DFT results

Compound, Space group, Case, Functional, Remark, Result
reaction Mo(N(CH3)2)3* → Mo(N(CH3)2)2* + N(CH3)2* on Si-terminated tetragonal MoSi2(112), -, -, optB88-vdW//rev-vdW-DF2, this method puts whole depositions too far uphill, reaction energy with each species adsorbed separately -0.99 eV
"hydroxylated α-Al2O3(0001), with 15.3 bridging OH per nm²", -, "band of the rock of CH3 bonded to Si (mixed with the antisymmetric Si-C stretch of CH3 bonded to Si; the 3rd highest in wavenumber of 3 such; 2 modes per cell) at the reacting site after the step O-H* + SiMe3(NMe2) → O-SiMe3* + HNMe2, 1.4 nm² cell", r2SCAN+rVV10, such values missed their lab check in r2SCAN+rVV10; the product may have lower forms, harmonic band position averaged over modes with intensities as weights 660 cm⁻¹; harmonic band position after H → D exchange 511 cm⁻¹
CH3COOH adsorbed on bare Rh(111), -, "coverage 1.01 per nm², intact", r2SCAN+rVV10, this method missed its lab check, adsorption energy (negative if bound) -1.01 eV
reaction Al(CH3CH(CH2)CH3)3I* → Al(CH3CH(CH2)CH3)2I* + CH3CH(CH2)CH3* on Al-terminated γ-TiAl(110), -, -, rev-vdW-DF2, this method missed its lab check, "forward barrier Ea,fwd, referenced to the adsorbed reactant 0.46 eV"
gaseous ZrCl4(NH3)⁻, -, "doublet, anion of: amminetetrachlorozirconium", ωB97X-D3(BJ), -, ZPVE 1.155 eV
Cu, Fm-3m, "cleavage through a sheet of Bi on Cu sites in the (111) plane, 4.52 Bi per nm² or 1 per 4 primitive cells of the plane, neutral cell, cut between atomic planes 2.06 Å apart", r2SCAN, the guests by themselves already part the crystal, unrelaxed E_sep (opening δ = 2.2 Å) 0.871 J/m^2; unrelaxed cleavage energy at full separation 0.986 J/m^2
[In(SO3)(H2O)5]⁺ cation in water, -, "pentagonal bipyramidal, singlet, ligand bound by 2 O; ligand, in any protonation state: sulfite", B3LYP-D4/C-PCM with no outer waters, -, highest harmonic frequency 3813 cm⁻¹
aqueous equilibrium [Au(SO3)(H2O)]⁻ + SO3²⁻ ⇌ [Au(SO3)2]³⁻ + H2O, -, "ligand, in any protonation state: sulfite", ωB97M-V/SMD//B3LYP-D4 with no outer waters, this method missed its lab check; the method's mean absolute error on like measurements is 8.1 log units, log₁₀ K_bind (25 °C) 15.4; ΔG°_rxn(25 °C) -88.0 kJ/mol
"methylated amorphous SiO2 (a model of SiOCH), with 2.8 Si-CH3 and 1.4 OH per nm², carrying the product of O-H* + Ru(C6H6)(chd) → O-Ru(C6H6)(chd·H)*", -, "reaction Ru(C6H6)(chd·H)* + H2 → Ru(chd·H)(H2)* + C6H6 (with further changes of bonds), 1.45 nm² cell, gas at 10 Pa", transition-state theory on rev-vdW-DF2//r2SCAN+rVV10, not checked against measurements; a lower path may exist; one patch of a glass that a learned potential made; other bonds change too; the slab may have a lower form, "log10 of the net turnover frequency in s⁻¹ at 150 °C, neglecting competing reactions -9.4; log10 of the net turnover frequency in s⁻¹ at 250 °C, neglecting competing reactions -6.8; log10 of the net turnover frequency in s⁻¹ at 350 °C, neglecting competing reactions -5.0; log10 of the net turnover frequency in s⁻¹ at 450 °C, neglecting competing reactions -3.7"
cubic Li2AuTl, F-43m, r2SCAN structure, LAK, the lattice has imaginary phonons at 295 K in one or more functionals, "resistivity–mean free path product, constant-λ approximation 10.7 ×10⁻¹⁶ Ω m²"
wurtzite Al0.75Sc0.25N doped with 8.33% Gd on the cation sites, -, "stress-free, one quasi-random Al32Sc12Gd4N48 cell, lowest unconstrained path found for polarization reversal in 48 formula units", HSE06 on r2SCAN+rVV10 geometries, 4f levels left out, theoretical electronic band gap (at the transition state) 3.89 eV
"substitutionally doped TiO2 (α-PbO2 prototype, 16 formula units) with Ta occupying 1 of the Ti sites and N occupying 1 of the O sites", -, "lowest arrangement found, stress-free", LDA, the same calculation in r2SCAN+rVV10 missed its lab check; these methods wrongly put other TiO2 phases below rutile; the α-PbO2-type cell's phonons weren't tested, total energy referenced to the rutile polymorph -29.1 meV per formula unit